We ran DFT-r2SCAN on Si on the Co site at the coincidence interface between B20 CoSi(001) and N-terminated TiN(111) (substituting on the most compressed Co site, one antisite atom per 1.15 nm², matched at 6:15 surface cells, rotated by 0°, TiN strained by 1.5% and -2.4%) (remark: not checked against measurements; an idealized interface, with no sites tried inside the TiN; may not be fully relaxed; the host has moments that may be an artifact; the interface was relaxed in a higher electronic state; the antisite atom relaxes over 1 Å off that site) and found that its solute binding energy relative to a substitutional site in bulk CoSi, negative if bound is -2.15 eV. We ran rev-vdW-DF2 on S substituting for Si at the coincidence interface of B20 CoSi(001) with two sheets of graphene (one solute atom per 0.77 nm², matched at 4:15 surface cells, rotated by 15°, graphene strained by 0.8% and -3%) (remark: not checked against measurements; an idealized interface, with no sites tried inside the graphene; the interface was relaxed in a higher electronic state) and found that its min E_seg vs. substitutional solute in bulk CoSi (E_seg < 0: segregation favored) is -2.12 eV. We ran DFT-r2SCAN on Co substituting for Si at the coincidence interface of B20 CoSi(001) with O-terminated α-quartz SiO2(0001) (substituting for Si 1.7 Å from the interface plane, one antisite atom per 1.54 nm², matched at 8:7 surface cells, rotated by 0°, SiO2 strained by 2.9% and 1.8%) (remark: not checked against measurements; an idealized interface, with no sites tried inside the SiO2; the partner has distorted; the host has moments that may be an artifact; the interface was relaxed in a higher electronic state) and found that its solute binding energy relative to a substitutional site in bulk CoSi, negative if bound is -0.93 eV. We ran DFT-r2SCAN on Co substituting for Si at the coincidence interface of B20 CoSi(001) with Ru(0001) (substituting on the most open Si site, one antisite atom per 0.96 nm², matched at 5:15 surface cells, rotated by 11.6°, Ru strained by 2.5% and -1.4%) (remark: not checked against measurements; an idealized interface, with no sites tried inside the Ru; the host has moments that may be an artifact; the interface was relaxed in a higher electronic state) and found that its solute binding energy relative to a substitutional site in bulk CoSi, negative if bound is -0.70 eV. We ran DFT-r2SCAN on Si substituting for Co at the coincidence interface of B20 CoSi(001) with Ta-terminated WC-type TaN(0001) (substituting for Co 1.0 Å from the interface plane, one antisite atom per 1.54 nm², matched at 8:21 surface cells, rotated by 0°, TaN strained by -0.5% and -1.5%) (remark: not checked against measurements; an idealized interface, with no sites tried inside the TaN; the host has moments that may be an artifact; the interface was relaxed in a higher electronic state) and found that its solute binding energy relative to a substitutional site in bulk CoSi, negative if bound is -1.85 eV. We ran DFT-r2SCAN on Si substituting for Co at the coincidence interface of B20 CoSi(001) with bcc Ta(110) (substituting on the most open Co site, one antisite atom per 1.15 nm², matched at 6:15 surface cells, rotated by 1°, Ta strained by 2.7% and -3.2%) (remark: not checked against measurements; an idealized interface, with no sites tried inside the Ta; the host has moments that may be an artifact; the interface was relaxed in a higher electronic state) and found that its solute binding energy relative to a substitutional site in bulk CoSi, negative if bound is -1.80 eV.